Relaxed structures from a DFT study of Be on Ge's site in Ge (Fd-3m)

They can include metastable forms and reference structures, such as a clean host or a free molecule. Learned potentials proposed many of the starting structures, and made any amorphous part.

A periodic cell (BeGe255, charge -2), relaxed in HSE06:
256
Lattice="-11.372 11.372 11.372 11.372 -11.372 11.372 11.372 11.372 -11.372" pbc="T T T"
Ge 11.374 11.366 -8.531
Ge 7.113 7.106 -7.106
Ge 12.834 7.068 -7.067
Ge 9.957 9.944 -7.103
Ge 7.107 12.794 -7.106
Ge 5.688 8.529 -5.686
Ge 11.387 8.514 -5.698
Ge 8.531 11.37 -5.687
Ge 5.686 14.216 -5.683
Ge 7.113 4.266 -4.266
Ge 12.833 4.305 -4.305
Ge 4.263 7.108 -4.264
Ge 9.959 7.108 -4.265
Ge 15.596 7.068 -4.305
Ge 12.793 9.942 -4.265
Ge 7.107 9.952 -4.261
Ge 4.262 12.796 -4.259
Ge 11.387 5.674 -2.858
Ge 14.227 8.514 -2.859
Ge 5.688 5.686 -2.844
Ge 2.844 8.532 -2.84
Ge 8.533 8.527 -2.846
Ge 5.687 11.375 -2.837
Ge 2.846 14.219 -2.831
Ge 8.526 14.214 -2.837
Ge 5.682 17.055 -2.831
Ge 2.841 19.899 -2.837
Ge 1.421 1.419 -1.42
Ge 7.11 1.422 -1.423
Ge 4.264 4.265 -1.422
Ge 9.957 4.27 -1.428
Ge 15.636 4.265 -1.444
Ge 7.107 7.111 -1.42
Ge 12.793 7.108 -1.431
Ge 4.259 9.958 -1.415
Ge 9.948 9.953 -1.419
Ge 1.421 12.794 -1.412
Ge 7.098 12.803 -1.409
Ge 4.264 15.637 -1.399
Ge 1.431 18.47 -1.408
Ge 8.526 -0.004 0.002
Ge 19.898 0.003 -0.004
Ge 5.686 2.841 0.001
Ge 11.374 2.841 -0.006
Ge 17.054 2.847 -0.012
Ge 2.843 5.689 0.001
Ge 8.531 5.685 -0.003
Ge 14.218 5.683 -0.012
Ge 0.002 8.534 0.002
Ge 5.688 8.535 0.002
Ge 11.374 8.527 -0.004
Ge 2.855 11.388 0.015
Ge 8.526 11.375 0.003
Ge 0.015 14.228 0.016
Ge 5.685 14.216 0.031
Ge 2.844 17.057 0.031
Ge 0.002 19.899 0.003
Ge 12.793 -1.42 1.418
Ge 18.482 -1.423 1.422
Ge -1.42 1.419 1.422
Ge 4.266 1.416 1.423
Ge 9.952 1.422 1.418
Ge 15.638 1.424 1.416
Ge 1.421 4.264 1.421
Ge 7.108 4.266 1.421
Ge 12.795 4.266 1.416
Ge 18.478 4.263 1.416
Ge 4.263 7.114 1.423
Ge 9.949 7.111 1.422
Ge 15.635 7.106 1.416
Ge 1.421 9.96 1.422
Ge 7.098 9.964 1.431
Ge -1.413 12.794 1.422
Ge 9.937 12.803 1.431
Ge -1.409 18.47 1.431
Ge 1.431 21.31 1.431
Ge 4.224 12.834 1.462
Ge 1.462 15.597 1.462
Ge 14.212 -2.843 2.843
Ge 5.682 -0.011 2.846
Ge 11.369 -0.002 2.844
Ge 17.057 0.001 2.841
Ge 2.843 2.841 2.843
Ge 8.528 2.841 2.843
Ge 14.215 2.843 2.84
Ge 0 5.689 2.843
Ge 5.686 5.689 2.843
Ge 11.372 5.686 2.84
Ge -2.841 8.532 2.844
Ge 2.846 8.541 2.846
Ge 8.526 8.535 2.841
Ge 5.685 11.403 2.844
Ge 11.366 11.375 2.841
Ge -2.832 14.219 2.846
Ge 8.498 14.216 2.844
Ge 0.031 17.057 2.844
Ge -2.837 19.899 2.841
Ge 2.844 19.871 2.844
Ge 0.015 11.388 2.855
Ge 2.965 14.337 2.965
Ge 5.564 16.936 2.965
Ge 1.461 12.834 4.224
Ge 4.264 -1.443 4.265
Ge 9.944 -1.428 4.26
Ge 15.636 -1.421 4.264
Ge 1.423 1.416 4.266
Ge 7.105 1.416 4.263
Ge 12.793 1.422 4.263
Ge -1.422 4.265 4.264
Ge 4.264 4.265 4.264
Ge 9.95 4.265 4.264
Ge 15.636 4.265 4.264
Ge -4.265 7.108 4.263
Ge 1.423 7.114 4.263
Ge 7.106 7.114 4.266
Ge 12.793 7.108 4.266
Ge -1.415 9.957 4.26
Ge 4.264 9.973 4.265
Ge 9.944 9.957 4.269
Ge -4.259 12.796 4.263
Ge 7.067 12.834 4.304
Ge -1.4 15.637 4.265
Be 4.264 15.637 4.265
Ge 5.564 14.337 5.564
Ge 2.965 16.936 5.564
Ge 8.498 -5.687 5.685
Ge 14.212 -5.686 5.686
Ge 5.685 -2.873 5.685
Ge 11.366 -2.845 5.688
Ge 2.846 -0.011 5.683
Ge 8.526 -0.006 5.688
Ge 14.215 0.001 5.688
Ge 0 2.841 5.686
Ge 5.686 2.841 5.686
Ge 11.372 2.844 5.688
Ge -2.844 5.686 5.688
Ge 2.843 5.689 5.686
Ge 8.528 5.689 5.686
Ge 14.215 5.686 5.689
Ge -5.687 8.529 5.688
Ge 0.002 8.535 5.688
Ge 5.682 8.541 5.682
Ge 11.369 8.532 5.685
Ge -2.837 11.375 5.688
Ge 2.844 11.403 5.685
Ge 8.513 11.388 5.674
Ge -5.684 14.215 5.686
Ge 0.03 14.216 5.685
Ge -2.832 17.055 5.683
Ge 9.937 -4.274 7.098
Ge 7.097 -1.434 7.098
Ge 12.79 -1.423 7.107
Ge -1.424 1.422 7.111
Ge 4.262 1.416 7.106
Ge 9.948 1.419 7.107
Ge -4.267 4.267 7.113
Ge 1.421 4.266 7.108
Ge 7.108 4.264 7.108
Ge 12.795 4.263 7.113
Ge -7.106 7.106 7.113
Ge -1.42 7.111 7.107
Ge 4.266 7.114 7.106
Ge 9.952 7.108 7.111
Ge -4.262 9.952 7.107
Ge 1.431 9.964 7.098
Ge 7.107 9.96 7.107
Ge -7.107 12.794 7.108
Ge -1.409 12.803 7.098
Ge 4.304 12.834 7.068
Ge 9.941 12.794 7.107
Ge 7.067 15.597 7.067
Ge 14.212 -8.528 8.528
Ge 5.685 -5.687 8.498
Ge 11.366 -5.684 8.527
Ge 8.526 -2.845 8.526
Ge 0.002 -0.004 8.527
Ge 5.687 -0.006 8.527
Ge 11.374 0.003 8.533
Ge 2.843 2.841 8.528
Ge 8.531 2.845 8.532
Ge -0.003 5.685 8.532
Ge 5.686 5.689 8.528
Ge 11.374 5.688 8.535
Ge -2.846 8.527 8.533
Ge 2.841 8.535 8.527
Ge 8.526 8.533 8.527
Ge -5.688 11.37 8.532
Ge 0.002 11.375 8.527
Ge 5.673 11.388 8.514
Ge -2.837 14.214 8.527
Ge 2.844 14.216 8.498
Ge 8.513 14.228 8.514
Ge 9.944 -7.112 9.944
Ge 7.098 -4.274 9.937
Ge 12.79 -4.264 9.949
Ge 4.259 -1.428 9.944
Ge 9.948 -1.423 9.948
Ge 7.107 1.419 9.949
Ge 1.421 7.111 9.949
Ge -1.419 9.953 9.948
Ge 4.269 9.957 9.944
Ge 1.431 12.803 9.937
Ge 7.107 12.794 9.941
Ge 1.418 1.422 9.952
Ge -1.428 4.27 9.957
Ge 4.264 4.265 9.95
Ge 9.957 4.26 9.957
Ge -4.265 7.108 9.96
Ge 7.11 7.108 9.952
Ge -7.103 9.944 9.957
Ge 9.953 9.948 9.953
Ge 11.369 -8.527 11.369
Ge 8.526 -5.684 11.366
Ge 5.687 -2.845 11.366
Ge 2.844 -0.002 11.369
Ge 8.533 0.003 11.374
Ge -0.006 2.842 11.374
Ge 5.688 2.844 11.373
Ge -2.859 5.674 11.387
Ge 2.84 5.686 11.373
Ge 8.535 5.688 11.374
Ge -5.699 8.514 11.387
Ge -0.005 8.527 11.374
Ge 5.684 8.532 11.369
Ge -8.531 11.366 11.374
Ge 2.841 11.375 11.366
Ge 9.949 -4.264 12.79
Ge 1.418 -1.42 12.794
Ge 7.107 -1.423 12.79
Ge 4.263 1.422 12.793
Ge -4.305 4.305 12.834
Ge 1.415 4.267 12.795
Ge 7.113 4.263 12.795
Ge -7.068 7.068 12.834
Ge -1.431 7.108 12.794
Ge 4.265 7.108 12.793
Ge -4.265 9.942 12.794
Ge 8.528 -8.528 14.213
Ge 5.686 -5.686 14.212
Ge 2.843 -2.843 14.213
Ge 5.688 0.001 14.215
Ge 2.84 2.843 14.215
Ge -0.012 5.683 14.218
Ge 5.688 5.686 14.215
Ge -2.859 8.514 14.227
Ge 4.264 -1.421 15.636
Ge 1.415 1.424 15.638
Ge -1.444 4.265 15.637
Ge 4.264 4.265 15.636
Ge -4.305 7.068 15.596
Ge 1.415 7.106 15.635
Ge 2.84 0.001 17.058
Ge -0.012 2.847 17.055
Ge 1.421 -1.423 18.483
Ge 1.415 4.263 18.478
Ge -0.004 0.003 19.899

A periodic cell (BeGe255, charge -2), relaxed in r2SCAN:
256
Lattice="-11.352 11.352 11.352 11.352 -11.352 11.352 11.352 11.352 -11.352" pbc="T T T"
Ge 11.354 11.346 -8.516
Ge 7.1 7.093 -7.093
Ge 12.81 7.055 -7.055
Ge 9.939 9.927 -7.09
Ge 7.095 12.771 -7.094
Ge 5.678 8.513 -5.676
Ge 11.367 8.499 -5.688
Ge 8.516 11.35 -5.677
Ge 5.675 14.19 -5.673
Ge 7.1 4.259 -4.259
Ge 12.81 4.297 -4.297
Ge 4.255 7.095 -4.257
Ge 9.942 7.095 -4.257
Ge 15.569 7.055 -4.297
Ge 7.094 9.935 -4.254
Ge 12.771 9.924 -4.257
Ge 4.255 12.773 -4.251
Ge 11.367 5.664 -2.853
Ge 17.026 5.675 -2.869
Ge 14.202 8.499 -2.853
Ge 5.678 5.676 -2.839
Ge 2.839 8.516 -2.836
Ge 8.517 8.512 -2.84
Ge 5.677 11.354 -2.832
Ge 2.841 14.193 -2.826
Ge 8.511 14.188 -2.832
Ge 5.672 17.025 -2.826
Ge 2.836 19.864 -2.832
Ge 1.419 1.416 -1.417
Ge 7.098 1.419 -1.421
Ge 4.257 4.257 -1.419
Ge 9.939 4.262 -1.425
Ge 15.609 4.257 -1.441
Ge 7.094 7.098 -1.417
Ge 12.771 7.095 -1.428
Ge 4.252 9.939 -1.413
Ge 9.93 9.936 -1.416
Ge 1.419 12.771 -1.41
Ge 7.085 12.781 -1.406
Ge 4.257 15.609 -1.397
Ge 1.428 18.437 -1.406
Ge 8.511 -0.004 0.003
Ge 19.863 0.002 -0.004
Ge 5.675 2.836 0.001
Ge 11.354 2.836 -0.006
Ge 17.024 2.841 -0.012
Ge 2.838 5.678 0.001
Ge 8.516 5.675 -0.002
Ge 14.193 5.673 -0.012
Ge 0.002 8.518 0.002
Ge 5.677 8.52 0.002
Ge 11.354 8.512 -0.004
Ge 2.85 11.367 0.015
Ge 8.511 11.355 0.003
Ge 0.015 14.202 0.015
Ge 5.674 14.191 0.031
Ge 2.839 17.027 0.031
Ge 0.002 19.863 0.003
Ge 12.771 -1.417 1.416
Ge 18.45 -1.421 1.419
Ge -1.418 1.416 1.419
Ge 4.258 1.413 1.421
Ge 9.934 1.419 1.416
Ge 15.61 1.421 1.413
Ge 1.418 4.256 1.419
Ge 7.095 4.258 1.419
Ge 12.772 4.259 1.413
Ge 18.445 4.255 1.413
Ge 4.255 7.101 1.421
Ge 9.931 7.098 1.419
Ge 15.607 7.093 1.413
Ge 1.419 9.942 1.419
Ge 7.085 9.946 1.429
Ge -1.41 12.771 1.419
Ge 9.919 12.781 1.429
Ge -1.406 18.437 1.429
Ge 1.428 21.272 1.429
Ge 4.217 12.811 1.459
Ge 1.458 15.569 1.459
Ge 14.187 -2.839 2.838
Ge 5.672 -0.012 2.841
Ge 11.349 -0.002 2.839
Ge 17.027 0.001 2.836
Ge 2.838 2.835 2.838
Ge 8.513 2.836 2.838
Ge 14.19 2.838 2.835
Ge 0 5.678 2.838
Ge 5.675 5.679 2.838
Ge 11.352 5.676 2.836
Ge -2.836 8.516 2.839
Ge 2.841 8.526 2.841
Ge 8.511 8.52 2.836
Ge 5.674 11.383 2.839
Ge 11.345 11.354 2.836
Ge -2.827 14.193 2.841
Ge 8.483 14.191 2.839
Ge 0.03 17.027 2.839
Ge 2.839 19.835 2.839
Ge -2.832 19.864 2.836
Ge 0.015 11.367 2.85
Ge 2.958 14.31 2.958
Ge 5.556 16.908 2.958
Ge 1.458 12.811 4.217
Ge 4.257 -1.441 4.257
Ge 9.926 -1.425 4.252
Ge 15.608 -1.419 4.257
Ge 1.42 1.413 4.259
Ge 7.093 1.413 4.256
Ge 12.77 1.419 4.256
Ge -1.42 4.257 4.257
Ge 4.256 4.257 4.257
Ge 9.932 4.257 4.257
Ge 15.608 4.257 4.257
Ge -4.257 7.095 4.256
Ge 1.42 7.101 4.255
Ge 7.093 7.101 4.259
Ge 12.77 7.095 4.258
Ge -1.413 9.939 4.252
Ge 9.926 9.939 4.262
Ge 4.257 9.955 4.257
Ge -4.252 12.773 4.255
Ge 7.055 12.811 4.297
Ge -1.397 15.609 4.257
Be 4.257 15.609 4.257
Ge 5.556 14.31 5.556
Ge 2.958 16.908 5.556
Ge 14.187 -5.676 5.676
Ge 5.674 -2.869 5.675
Ge 11.345 -2.84 5.678
Ge 2.841 -0.012 5.673
Ge 8.511 -0.006 5.678
Ge 14.19 0.001 5.678
Ge 0 2.836 5.676
Ge 5.675 2.835 5.676
Ge 11.352 2.838 5.678
Ge -2.839 5.676 5.678
Ge 2.838 5.679 5.676
Ge 8.513 5.678 5.676
Ge 14.19 5.676 5.679
Ge -5.677 8.513 5.678
Ge 0.002 8.52 5.678
Ge 5.672 8.526 5.673
Ge 11.349 8.516 5.675
Ge -2.832 11.354 5.678
Ge 2.839 11.383 5.675
Ge 8.498 11.367 5.664
Ge -5.674 14.19 5.676
Ge 0.03 14.191 5.675
Ge -2.827 17.025 5.673
Ge 9.919 -4.266 7.086
Ge 7.085 -1.432 7.086
Ge 12.767 -1.421 7.095
Ge -1.421 1.419 7.098
Ge 4.255 1.413 7.093
Ge 9.931 1.416 7.095
Ge -4.259 4.259 7.101
Ge 1.418 4.258 7.095
Ge 7.095 4.256 7.095
Ge 12.772 4.255 7.101
Ge -7.094 7.093 7.101
Ge -1.418 7.098 7.095
Ge 4.258 7.101 7.093
Ge 9.934 7.095 7.098
Ge -4.254 9.935 7.095
Ge 1.428 9.946 7.086
Ge 7.094 9.942 7.095
Ge -7.094 12.771 7.095
Ge -1.406 12.781 7.085
Ge 4.296 12.811 7.055
Ge 9.923 12.771 7.095
Ge 7.055 15.569 7.056
Ge 14.187 -8.514 8.513
Ge 11.345 -5.674 8.512
Ge 8.511 -2.841 8.511
Ge 0.002 -0.004 8.512
Ge 5.677 -0.006 8.512
Ge 11.354 0.003 8.518
Ge 2.838 2.836 8.514
Ge 8.516 2.839 8.516
Ge -0.003 5.675 8.517
Ge 5.675 5.679 8.513
Ge 11.354 5.678 8.52
Ge -2.841 8.512 8.518
Ge 2.836 8.52 8.512
Ge 8.511 8.518 8.512
Ge -5.678 11.35 8.516
Ge 0.002 11.355 8.511
Ge 5.663 11.367 8.499
Ge -2.832 14.188 8.512
Ge 2.839 14.191 8.483
Ge 8.498 14.202 8.499
Ge 9.926 -7.1 9.927
Ge 7.085 -4.266 9.92
Ge 12.767 -4.257 9.931
Ge 4.252 -1.425 9.927
Ge 9.93 -1.421 9.931
Ge 1.415 1.419 9.935
Ge 7.094 1.416 9.931
Ge -1.426 4.262 9.939
Ge 4.257 4.257 9.933
Ge 9.939 4.252 9.939
Ge -4.258 7.095 9.942
Ge 1.419 7.098 9.931
Ge 7.098 7.095 9.935
Ge -7.091 9.927 9.939
Ge -1.417 9.936 9.931
Ge 4.261 9.939 9.927
Ge 9.935 9.931 9.936
Ge 1.428 12.781 9.92
Ge 7.094 12.771 9.924
Ge 11.349 -8.513 11.35
Ge 8.511 -5.674 11.346
Ge 5.677 -2.84 11.346
Ge 2.839 -0.002 11.35
Ge 5.674 8.516 11.35
Ge 2.836 11.354 11.346
Ge 8.517 0.003 11.354
Ge -0.007 2.836 11.355
Ge 5.678 2.838 11.353
Ge -2.854 5.664 11.367
Ge 2.835 5.676 11.353
Ge 8.52 5.678 11.355
Ge -5.689 8.499 11.367
Ge -0.005 8.512 11.355
Ge -8.516 11.346 11.354
Ge 9.931 -4.257 12.768
Ge 1.415 -1.417 12.771
Ge 7.094 -1.421 12.768
Ge 4.255 1.419 12.771
Ge -4.297 4.297 12.811
Ge 1.413 4.259 12.773
Ge 7.1 4.255 12.773
Ge -7.056 7.055 12.811
Ge -1.429 7.095 12.771
Ge 4.258 7.095 12.771
Ge -4.258 9.924 12.771
Ge 8.513 -8.514 14.188
Ge 5.675 -5.676 14.187
Ge 2.838 -2.839 14.188
Ge 5.678 0.001 14.19
Ge 2.835 2.838 14.19
Ge -0.012 5.673 14.193
Ge 5.678 5.676 14.19
Ge -2.854 8.499 14.202
Ge 4.257 -1.419 15.609
Ge 1.413 1.421 15.611
Ge -1.441 4.257 15.609
Ge 4.257 4.257 15.609
Ge -4.297 7.055 15.569
Ge 1.413 7.093 15.608
Ge 2.835 0.001 17.028
Ge -0.012 2.841 17.025
Ge -2.869 5.675 17.027
Ge 1.413 4.255 18.445
Ge 1.419 -1.421 18.45
Ge -0.004 0.002 19.864
